According to rev-vdW-DF2, the band of the Si-O stretch of OH bonded to Si (mixed with the bend of OH bonded to Si; motion of the slab's own bonds; 5 modes per cell) at the reacting site after the step Ta-O-H* + HfCl4 → Ta-O-HfCl3* + HCl (earlier: TaCl5 binds at O-H and loses Cl as HCl, then H2O replaces the grafted group's Cl with OH, releasing HCl (four times)) on α-cristobalite SiO2(101) with 4.9 single silanols per nm² (1.6 nm² cell) (remark: not checked against measurements; the product may have lower forms) has an infrared band strength per cell for out-of-plane polarisation of 220 km/mol. According to rev-vdW-DF2, the band of the Mo-O stretch of O bonded to Mo (one mode per cell) at the reacting site after the step O-H* + O-MoO2Cl* → (O)2MoO2* + HCl (earlier: MoO2Cl2 binds at O-H and loses Cl as HCl) on Si(100)-(2×1), with one OH and one H on each dimer, and every OH on the same side of the row (1.2 nm² cell) (remark: not checked against measurements; the product may have lower forms) has an infrared band strength per cell for out-of-plane polarisation of 90 km/mol. According to ωB97M-V//ωB97X-D3(BJ), the product complex of the gas-phase protolysis Cu(iPr-amd) + CH3CH(CH3)OH → Cu(CH3CH(CH3)O) + HiPr-amd (singlet; HiPr-amd: N,N'-diisopropylacetamidine, iPr-amd: N,N'-diisopropylacetamidinate) (remark: not checked against measurements) has an enthalpy change from the free reactants at 298 K of -144.3 kJ/mol. At the optB88-vdW//rev-vdW-DF2 level, an atomic I adsorbate on the Si termination of NiSi2(111) after preadsorption of CH2CHCH2 to a surface density of 5.2 per nm² (1.15 nm² cell) (remark: the same calculation in rev-vdW-DF2 missed its lab check on clean surfaces; the surface itself rearranges; the layer has a lower arrangement that the search missed; the search may have missed a lower arrangement of the layer) shows an energy of adsorption (negative = exothermic) of -2.10 eV and a change in adsorption energy relative to the clean surface (positive = weaker binding) of 0.43 eV. According to HSE06 on r²SCAN geometries, a Ga atom (bonded to 4 O at 1.84 to 1.91 Å) in amorphous indium gallium oxide with an atomic In:Ga ratio of 2:1 (defect-free, quenched sample 6) (remark: such values missed their lab check; a learned potential made the glass) has a gallium-71 quadrupolar coupling C_Q of 23.2 MHz. According to HISS, H_i in the interfacial region of Al2O3 on Ge(001) (0.0 Å into the amorphous Al2O3 from interface 2, the lower (001) face of Ge against Al2O3, bonded to 1 O at charge +1, bonded to 1 Ge at charge -1) (remark: one site in one model; one charge is only metastable; its depth differs with its charge; the same calculation in HSE06 missed its lab check) has a Fermi energy relative to the Ge VBM at which charge states +1 and -1 are equally stable of 1.03 eV. According to DD-r²SCAN, the Mn_Ga-F_i complex in alpha-GaN (in its lowest form at each charge) (remark: not checked against measurements) has a trap level E_t − E_v (−/0) of 1.30 eV, a shift per unit pressure of the (0/-1) defect level measured from the valence band edge, E_T − E_V of 13 meV/GPa and a d[E_C − ε(0/-1)]/dP of 25 meV/GPa. At the r²SCAN-D4//ωB97X-D3(BJ) level, the complex of Rh(CH2CHCH2)2(SiCl3) with SiCl3CH2CHCH2 resulting from gas-phase silyl group transfer between Rh(CH2CHCH2)3 and Si2Cl6 (singlet) (remark: not checked against measurements) shows an enthalpy change from the free reactants at 298 K of -137.1 kJ/mol.